Compound & Case & Method & Remark & Spread (σ) between samples of the lowest formation energy plus long-range migration barrier, charge +1 [eV] \\
\hline
H_i in a-In-Ga-Zn-O (In:Ga:Zn = 1:3:6) & Fermi energy at EC, chemical potential set by ½H2 & r2SCAN & a learned potential made the glass; the activation energy is too high, to judge by measurements & 0.07 \\